Computed values

Formula  Symmetry  Theory  ΔEf [eV atom⁻¹]
C44H34N2Se6  #2  rVV10  -0.03
CoFeHfSi  #93  PET-OMat-S (machine-learned potential)  -0.38